Q: What does optB88-vdW//rev-vdW-DF2 give for Cl transfer from Al(CH$_{3}$CH(CH$_{2}$)CH$_{3}$)3Cl* to the Al/Co-terminated CoAl(110) surface to give Al(CH$_{3}$CH(CH$_{2}$)CH$_{3}$)3* and Cl* (remark: this method puts whole depositions too far uphill)?
A: The reaction energy E$_{rxn}$, non-interacting separate adsorbates is -0.35 eV.

Task: estimate the r2SCAN+rVV10//rev-vdW-DF2 result for atomic Ni adsorbed on Al/Ni-terminated NiAl(110) precovered with 5.3 Al(CH3) per nm² (slab area 0.94 × 10⁻¹⁴ cm² per cell) (remark: the same calculation in rev-vdW-DF2 missed its lab check on clean surfaces).
Answer: E$_{f}$ vs. bulk Ni -0.41 eV and ΔΔE_ads vs. clean surface (positive = weaker binding) -1.61 eV

Q: What does rev-vdW-DF2 give for the band of the antisymmetric deformation of CH3 bonded to C (2 modes per cell) at the reacting site after the step Si-H* + Si(nPr)(OMe)3 → Si-Si(nPr)(OMe)2* + MeOH on dimerized Si(100) slab (2×1 reconstruction, one terminal H per dimer atom) (computational cell 1.2 nm² in area) (remark: not checked against measurements; the product may have lower forms)?
A: The surface-normal component of the infrared intensity per cell is 3.3 km/mol.

Task: estimate the r2SCAN+rVV10 result for the reaction Si-N + HCl → Si-Cl + H-N of one molecule with one Si-N bond in a-SiOCN containing 11 at.% H (Si$_{40}$O$_{40}$N$_{18}$C$_{10}$H$_{14}$ cell) (at one 1.69 Å bond picked for a low transition state, with the attacked Si bonded to 2 O and 2 N, and the leaving N to 1 H and 2 Si at angles of 117° and 135° to the bond, in the product) (remark: the glass is a bond-switching model; the attacked bond doesn't fully break).
Answer: distance between the attacked Si and the leaving N 1.90 angstrom, interatomic distance from the attacked Si center to the Cl of the reacting molecule 2.09 angstrom, distance of the transferred hydrogen atom from the molecule's chlorine atom 3.79 angstrom and interatomic distance between the departing N and the migrating H 1.02 angstrom